PBEsol predicts that Na2PdS2 in #36 has an orientationally averaged effective hole mass (harmonic average) of 1.719 m₀.

N12 predicts that Ba2SrPbTe4 in #10 has an orientationally averaged effective hole mass (harmonic average) of 0.581 m₀, a VRH shear modulus G of 18.10 GPa, a Hill Young's modulus E_H of 45.80 GPa, a Poisson's ratio (Voigt–Reuss–Hill average) of 0.266 and a longitudinal wave speed c_L in a polycrystal of 3.139 km/s.

r²SCAN predicts that NaAs3O4I2 in #38 (at 4 GPa) has an orientationally averaged effective hole mass (harmonic average) of 0.538 m₀.

r²SCAN predicts that GeAs2O7 in #176 has an orientationally averaged effective hole mass (harmonic average) of 2.664 m₀.

r²SCAN predicts that Cd2PbSe2Te in P3m1 (on the lattice of Cd2HgSe2Te) has an orientationally averaged effective hole mass (harmonic average) of 0.505 m₀ and a median photon energy hν for optical transitions of 4.274 eV.

LDA gives C5H6IN3O2 in #19 (remark: doubtful) an orientationally averaged effective hole mass (harmonic average) of 7.672 m₀.

HSE06 gives C10H14O4Pt in P-1 (+0.5% biaxial strain in the (001) plane) (remark: doubtful) an orientationally averaged effective hole mass (harmonic average) of 2.020 m₀.

BLYP gives ScAuLiAl in F-43m an orientationally averaged effective hole mass (harmonic average) of 0.441 m₀.

r2SCAN+D3(BJ) predicts that C14H14Cl2CdN2O in #2 (remark: doubtful) has an orientationally averaged effective hole mass (harmonic average) of 2.307 m₀.

GLLB-SC gives InS in #58 (+3% uniaxial strain along [100], other dimensions held) (remark: doubtful) an orientationally averaged effective hole mass (harmonic average) of 0.784 m₀.

HSE06+D3(BJ) predicts that C7H4I2Se in #11 (remark: doubtful) has an orientationally averaged effective hole mass (harmonic average) of 1.346 m₀.

LDA predicts that ordered ZnS0.5Se0.5 in #8 (-1% uniaxial strain along [100]) has an orientationally averaged effective hole mass (harmonic average) of 0.333 m₀.

r²SCAN gives ordered Cd0.6Hg0.4S in #44 (+1.5% biaxial strain in the (001) plane, other dimensions held) an orientationally averaged effective hole mass (harmonic average) of 0.234 m₀, a strain energy E_s of 3.918 meV/atom and a mean in-plane normal stress in the tension-positive convention of 1.771 GPa.

SCAN predicts that wolframite-type ScTaO4 in P2/c has an orientationally averaged effective hole mass (harmonic average) of 3.138 m₀.

SCAN predicts that Pb5Se2I6 in #12 (on the lattice of Pb5S2I6) (remark: doubtful) has an orientationally averaged effective hole mass (harmonic average) of 0.659 m₀.

LDA gives InB3N4 in #8 (remark: doubtful: the gap is so narrow that the bands may be inverted) an orientationally averaged effective hole mass (harmonic average) of 0.327 m₀.

optB86b-vdW gives ordered Mg2SeI1.5Br0.5 in #8 an orientationally averaged effective hole mass (harmonic average) of 0.568 m₀.

PBEsol predicts that SrO in #221 (remark: doubtful) has an orientationally averaged effective hole mass (harmonic average) of 0.737 m₀.

LDA gives Cu2ZnCdGa2S6 in P1 an orientationally averaged effective hole mass (harmonic average) of 0.366 m₀.

r²SCAN predicts that RbBe4As3 in #123 has an orientationally averaged effective hole mass (harmonic average) of 0.281 m₀.

rev-vdW-DF2 gives orthorhombic PbO (remark: doubtful) an orientationally averaged effective hole mass (harmonic average) of 2.203 m₀.

r²SCAN gives MnF2 in #125 (remark: doubtful) an orientationally averaged effective hole mass (harmonic average) of 5.951 m₀.

optB88-vdW predicts that PoBiBr in #156 (+3% uniaxial strain along [11-20]) has an orientationally averaged effective hole mass (harmonic average) of 0.553 m₀, a strain energy E_s of 3.380 meV/atom and a uniaxial normal stress (compression negative) of 0.968 GPa.

WC predicts that Sc2SbPO6 in #160 has an orientationally averaged effective hole mass (harmonic average) of 4.203 m₀.